Calculated properties

Within r2SCAN-L, tetragonal LaYPo2 (space group P4/mmm) (remark: doubtful: the cell and its end members may not have kept one structure) is found to have an energy of mixing from LaPo and YPo in the Fm-3m structure of 26.21 meV/atom. LaY3Po4 (space group Pm-3m) was studied in r2SCAN (remark: doubtful: the cell and its end members may not have kept one structure), where its energy of mixing from LaPo and YPo in the Fm-3m structure equals 22.38 meV/atom.